Simulation summary

r2SCAN run on AlCr₂B₂ MAB phase (061) surface finished: surface energy = 2.42 J/m2
r2SCAN run on MgGe₃P₂ (112) surface (No. 119) finished: surface energy = 0.84 J/m2
r²SCAN+rVV10 run on InGeTe₂ (121̄) surface (No. 14) finished: surface energy = 0.23 J/m2
r2SCAN run on Sn₃HfO₈ (001) surface (No. 10) finished: surface energy = 1.47 J/m2
r²SCAN+rVV10 run on elpasolite BiKCs₂F₆ (100) surface finished: surface energy = 0.28 J/m2
r2SCAN run on TlCs₂IBr₂ (011̄2) surface (No. 164) finished: surface energy = 0.08 J/m2
r2SCAN run on SnCaLi (101̄3) surface (No. 187) finished: surface energy = 0.75 J/m2
r²SCAN+rVV10 run on (BF3)(PF3) (P212121), (101) surface (remark: perhaps lowered by a distortion) finished: surface energy = 0.09 J/m2